crystal, space group, case, theory, remark, "E_b of interstitial S to the vacancy (no ZPE, E_b > 0 for attraction) [eV]", "trapping energy of interstitial sulfur at the vacancy (positive if trapping is favourable, including r2SCAN zero-point energy) [eV]"
titanium silicide Ti5Si3, #193, "sulfur trapped by the silicon vacancy, sulfur with 9 Ti and 2 Si in its coordination shell", RPBE on rescaled r2SCAN geometries, not checked against measurements, 1.52, 1.53
Mo3Si, Pm-3n, "S trapped at a vacancy of Mo, S next to 6 Mo and 3 Si", PBEsol on rescaled r2SCAN geometries, not checked against measurements, 5.99, 6.02
MoN, Pnma, "S trapped at a vacancy of Mo, S next to 5 Mo and 4 N, host N displaced off the lattice sites", PBEsol on rescaled r2SCAN geometries, "not checked against measurements; the small cell strains the interstitial, raising its energy", 1.38, 1.39